DFT results

r2SCAN predicts that Ag2SiS3 [Cc, no. 9] has a lowest ω_opt(Γ) (< 0 if imaginary) of 23.12 cm-1, a mean high-frequency relative permittivity of 6.228 and a mean long-wavelength refractive index of 2.496. rev-vdW-DF2 gives AuKRbAs [P2_1/m, no. 11] a calculated Eg (direct) of 0.946 eV. HSE06 predicts that NaHTe [P21/m] (remark: doubtful: two programs disagree under PBEsol) has a lowest ω_opt(Γ) (< 0 if imaginary) of 34.10 cm-1. PBEsol predicts that Cu2TlAlS4 [I-42m] has an E_form of -0.54 eV/atom. SCAN+rVV10 gives Co2WSi6 [C222] a DOS near EF (about ±0.2 eV) of 0.706 states/eV per atom. HSE06 gives CaLi2SiSTe3 [Cm] a calculated Eg (direct) of 1.792 eV, a hole effective mass (harmonic mean over directions) of 0.614 mₑ, a G_Hill of 13.30 GPa, a modulus of elasticity (Hill average) of 34.44 GPa, a Poisson's ratio from the Hill-averaged bulk and shear moduli of 0.294 and a longitudinal wave speed cL in a polycrystal of 3.435 km s⁻¹. r2SCAN predicts that tetragonal zirconium oxide (+3% [100] uniaxial strain) has a total energy per atom referenced to zero strain of 7.052 meV atom⁻¹ and a σ (uniaxial, tension positive) of 6.736 GPa. SCAN predicts that Cu2ScYGe2 [P3m1, no. 156] (in the unit cell of YScAu2Ge2) has a DOS near EF (about ±0.2 eV) of 0.175 states/eV per atom. PBEsol predicts that MgO2 [Pa-3] has a cell volume per atom of 9.4 Å³ per atom. r2SCAN gives Al3NiTi2 [R-3m, no. 166] a lowest ω_opt(Γ) (< 0 if imaginary) of 124.6 cm-1. LC-ωPBE gives KNaPb2Br6 [R3] (+2.4% uniaxial strain along [1-100], other dimensions held) a calculated bandgap of 7.92 eV. r2SCAN predicts that SrMn2Sb2 [P-3m1] (+2% biaxial strain in the (0001) plane) (remark: not the ground state; doubtful: it relaxed to a cell whose proportions differ from the given one's by over 8%) has a lowest ω_opt(Γ) (< 0 if imaginary) of 60.13 cm-1. PBEsol predicts that VHfSi2O7 [C2, no. 5] (remark: without LO-TO splitting) has a top zone-centre optical mode of 1168 cm-1. SevenNet-l3i5 (machine-learned potential) predicts that AlLu3C [Pm-3m, no. 221] (in the unit cell of Y3AlC) has a lowest ω_opt(Γ) (< 0 if imaginary) of 71.05 cm-1. LAK gives CuCsFr2F6 [Fm-3m, no. 225] a magnetic moment per atom of 0.20 μ_B/atom. PBEsol gives ordered Sn0.25Ge0.75C2 [P3m1, no. 156] a DOS near EF (about ±0.4 eV) of 0.091 states/eV per atom.